First-principles data

post-reactive complex for NbI5 + Zn(C2H5)2 → Nb(C2H5)I4 + Zn(C2H5)I (ligand exchange, gas phase), singlet by ωB97X-D3(BJ) → Zn–I distance (bond formed in the reaction) 2.65 Å, Mayer bond order of the new Zn–I bond made by the reaction 0.46
gas-phase ligand-exchange intermediate (reactants CuI + Zn(C2H5)2, products Cu(C2H5) + Zn(C2H5)I), singlet, with both the old and the new bonds, off the path by ωB97X-D3(BJ) → Zn–I distance (bond formed in the reaction) 2.92 Å, Mayer bond order of the new Zn–I bond made by the reaction 0.34
gaseous ZnI2, name: zinc diiodide by ωB97X-D3(BJ) → distance between the central Zn atom and a coordinating I atom 2.398 Å, I–Zn–I angle 180 deg